Calculated properties

We ran r²SCAN on Na2W2O7 (P21) and found that its ρ$_{calc}$ is 6.41 g cm⁻³, its energy relative to the most stable decomposition products is 6 meV atom⁻¹ and its cohesive energy is 5.78 eV/atom. We ran r²SCAN on CrMo$_{3}$Ti$_{2}$C$_{6}$ (No. 156) and found that its formation enthalpy is -0.41 eV/atom. We ran HSE06+D3 on (SF3)(BF4) (Cmc21) and found that its calculated bandgap energy is 7.78 eV. We ran r²SCAN on BeGe$_{3}$O$_{7}$ (No. 63) and found that its volume is 9.8 A^3/atom. We ran r²SCAN on Sn$_{2}$Mg$_{6}$Sr$_{3}$Si$_{3}$(0001) (No. 176) (remark: may be polar) and found that its surface energy γ is 0.89 J m⁻². We ran r²SCAN on GaSbO4 (Cmmm) and found that its lattice thermal conductivity along the a axis at room temperature from the Boltzmann transport equation with r2SCAN is 36.68 W m-1 K-1, its lattice thermal conductivity along the b axis at room temperature (BTE, r2SCAN) is 19.00 W m-1 K-1, its lattice thermal conductivity κ$_{L}$ in the c direction at room temperature from the phonon BTE with the r2SCAN functional is 44.16 W m-1 K-1, its phonon mean free path at 50% cumulative lattice thermal conductivity at room temperature (BTE, r2SCAN) is 61.6 nm, its Tr(κ$_{L}$)/3 of the isotopically pure material at room temperature (BTE, r2SCAN functional) is 33.70 W m-1 K-1 and its fractional four-phonon contribution to the inverse lifetime of heat-carrying phonons at room temperature from Boltzmann transport theory at the r2SCAN level is 4.4 %. When ordered Hg$_{0.5}$Cd$_{0.5}$Te (No. 156) is calculated with r²SCAN, the formation enthalpy is -0.38 eV/atom. When ordered Cd$_{0.5}$Zn$_{0.5}$Se (No. 156) is calculated with r²SCAN, the bulk modulus K is 56 GPa. We ran r²SCAN on hexagonal NbB$_{2}$ and found that its total magnetic moment per atom is 0.00 μ_B/atom. When Sn$_{5}$Ca(20$\bar{2}$1) (No. 164) is calculated with r²SCAN, the workfunction is 3.85 eV. When Cu$_{2}$Te (No. 225) is calculated with r²SCAN+D4, the ρ$_{calc}$ is 7.50 g cm⁻³. Measurements on Cu2Te (hexagonal, P6/mmm) find a density of 7.27 g/cm³. When Ca5Ga6O14 (Cmc21) is calculated with r²SCAN, the formation enthalpy is -2.59 eV/atom. When KGe2AsTe (P42) is calculated with r²SCAN, the modulus of rigidity (G) is 18 GPa and the Young's modulus of elasticity is 45 GPa. We ran r²SCAN, from the optical spectrum on In$_{5}$SnO$_{12}$H$_{6}$ (No. 1) and found that its conduction-electron plasma energy is 2.69 eV. When Au$_{15}$Cu$_{30}$Na$_{6}$K$_{8}$ (No. 123) (wavelength: 633, thickness: 10) is calculated with r²SCAN, for the best-conducting or the mean polarisation, the E$_{pl}$ of the lowest plasmon mode (best-conducting or average polarization) is 1.60 eV. When Cs2Si2Te2S3 (C2/c) (temperature: 300) is calculated with Boltzmann equation in PET-MAD, on a structure that the potential relaxed and DFT didn't, the isotropic average of the lattice thermal conductivity κ$_{l}$ at room temperature from MLP-based BTE calculations is 0.22 W m-1 K-1, the lattice thermal conductivity along the most conductive direction at room temperature from the Boltzmann transport equation with a machine-learned potential is 0.27 W m-1 K-1, the lattice thermal conductivity along the least conductive direction at room temperature (BTE, machine-learned potential) is 0.17 W m-1 K-1, the lattice thermal conductivity anisotropy ratio κ$_{max}$/κ$_{min}$ at room temperature (BTE, machine-learned potential) is 1.64, the orientation-averaged phonon thermal conductivity at room temperature excluding phonon-isotope scattering (BTE with MLIP force constants) is 0.22 W m-1 K-1 and the MLIP-BTE average phonon linewidth normalized by frequency at room temperature is 4.31 %. We ran r²SCAN on TaNiAl (F-43m) (temperature: 300) and found that its lattice thermal conductivity κ$_{L}$ in the c direction at room temperature from the phonon BTE with the r2SCAN functional is 40.60 W m-1 K-1. We ran PBEsol on CoTiB (No. 63) and found that its bulk modulus K is 220 GPa. We ran phonons alone in r²SCAN, at 300 K on NbTiB$_{4}$ (No. 191) and found that its electron MFP at room temperature from r²SCAN is 16.0 nm. We ran Boltzmann equation in r²SCAN+U on WRh$_{2}$O$_{6}$ (No. 150) and found that its proportion of κ$_{lat}$ due to intermode phonon tunnelling at room temperature (Boltzmann transport, r²SCAN+U) is 2.00 %, its lattice thermal conductivity anisotropy κ$_{max}$/κ$_{min}$ at room temperature (r2SCAN+U, BTE) is 1.47, its lattice thermal conductivity along the least conductive direction at room temperature (BTE, r2SCAN+U) is 13.34 W m-1 K-1, its mean phonon Γ/ω at room temperature (r2SCAN+U BTE) is 0.70 % and its average lattice thermal conductivity at room temperature (r2SCAN+U) is 15.4 W m-1 K-1. When SrClF$_{5}$ (No. 2) is calculated with PBE0, the formation enthalpy is -2.04 eV/atom. We ran Boltzmann equation in r²SCAN+U on SnMnGeO$_{6}$ (No. 163) (remark: without scattering by spins) and found that its lattice thermal conductivity anisotropy κ$_{max}$/κ$_{min}$ at room temperature (r2SCAN+U, BTE) is 1.04, its lattice thermal conductivity along the least conductive direction at room temperature (BTE, r2SCAN+U) is 28.58 W m-1 K-1 and its average lattice thermal conductivity at room temperature (r2SCAN+U) is 29.4 W m-1 K-1. When NbCu$_{2}$CsTe$_{4}$ (No. 5) is calculated with r²SCAN+rVV10, the total magnetic moment per atom is 0.00 μ_B/atom. We ran r²SCAN+rVV10 on In$_{4}$P$_{2}$Te$_{3}$(010) (No. 44) and found that its surface energy γ is 0.50 J m⁻². We ran r²SCAN+rVV10 on TcMo$_{2}$(0001) (No. 164) and found that its surface energy γ is 3.32 J m⁻². We ran r²SCAN+rVV10 on BiSb$_{3}$O$_{6}$(012) (No. 4) and found that its surface energy γ is 0.42 J m⁻². When BaCs$_{4}$P (No. 129) is calculated with r²SCAN, the formation enthalpy is -0.41 eV/atom. We ran Boltzmann equation in r²SCAN+U, with Bi's mass set to 137.3 on BiMn2O5 (Pbam) (temperature: 300, mass of: Bi, mass: 137.3) (remark: without scattering by spins) and found that its κ$_{lat}$,b(300 K) from r²SCAN+U BTE calculations with the mass of one atomic species changed is 5.70 W m-1 K-1 and its r²SCAN+U Boltzmann transport lattice thermal conductivity κ$_{lat}$ along c at room temperature with one element assigned a different mass is 6.83 W m-1 K-1. We ran Boltzmann equation in PET-MAD, on a structure that the potential relaxed and DFT didn't on monazite-type VLaO$_{4}$ (temperature: 300) and found that its off-diagonal share of the lattice thermal conductivity at room temperature in an MLIP-based BTE calculation is 21.73 %, its relative contribution of four-phonon processes to the scattering of heat-carrying modes at room temperature, from the Boltzmann transport equation with a machine-learned potential is 6.6 %, its phonon mean free path at which the normalized cumulative κ$_{L}$ reaches 0.5 (BTE with an MLFF, T = 300 K) is 6.9 nm, its 300 K lattice thermal conductivity (LTC) along a from the Peierls–Boltzmann equation using a machine-learned potential is 1.99 W m-1 K-1, its κ$_{lat}$ along the b axis at room temperature from the phonon Boltzmann equation with a machine-learned potential is 1.84 W m-1 K-1 and its lattice thermal conductivity along the c axis at room temperature (BTE, MLIP) is 2.24 W m-1 K-1. When CuCOBF$_{4}$(01$\bar{1}$8) (No. 160) is calculated with r²SCAN, the surface energy γ is 0.10 J m⁻². We ran r²SCAN+rVV10 on BaLiSb(10$\bar{1}$1) (No. 194) (remark: perhaps lowered by a distortion) and found that its surface energy γ is 0.68 J m⁻². We ran r²SCAN on the (001) surface of ScCuAl4 (I4/mmm) and found that its surface energy γ is 1.57 J m⁻².